Computed values

Within hybrid DFT (HSE06), Si$_{Ga}$-V$_{As}$ in GaAs (charge +1, spin 1/2, about Cs symmetry, nucleus: As with 1 Si at 2.39 Å and 3 Ga at 2.48 to 2.49 Å, 2.39 Å from the atom with the most spin, mean of 2 alike) (remark: this charge is never the stable one; the isotropic part lacks core polarization; in a test radical the isotropic part was over 25% off the all-electron value) is found to have a ⁷⁵As isotropic hyperfine coupling constant a$_{iso}$ of 39.7 MHz and a ⁷⁵As anisotropic HFCC (A∥ − A$_{iso}$)/2 of 19.4 MHz.